Simulation summary

beta-gallia, C_{O}-Ti_{Ga} complex, charge 0, spin 1/2, on the Ga site with 6 O at a mean 2.00 Å and the O site with 3 Ga at a mean 1.87 Å, about Cs symmetry, nucleus: Ga with 3 O at 1.86 to 1.89 Å and 1 C at 1.89 Å, 1.89 Å from the atom with the most spin, mean of 2 alike
functional: hybrid DFT (HSE06)
remark: this charge is never the stable one
quadrupole coupling eQVzz/h of ⁶⁹Ga: -31.9 MHz
field-gradient asymmetry η: 0.51
net spin on the atom (in its Voronoi cell): 0.008 electrons
net s spin on the atom (in its PAW sphere): -0.006 electrons
net p spin on the atom (in its PAW sphere): -0.003 electrons
net d spin on the atom (in its PAW sphere): 0.010 electrons

alpha-gallium mononitride, Ir_{Ga}, charge 0, spin 1, about Cs symmetry, nucleus: Ga with 4 N at 1.93 to 1.95 Å, 3.15 Å from the atom with the most spin, mean of 2 alike
functional: hybrid DFT (HSE06)
quadrupole coupling eQVzz/h of ⁶⁹Ga: -5.58 MHz
field-gradient asymmetry η: 0.18
net spin on the atom (in its Voronoi cell): 0.017 electrons
net s spin on the atom (in its PAW sphere): 0.001 electrons
net d spin on the atom (in its PAW sphere): 0.007 electrons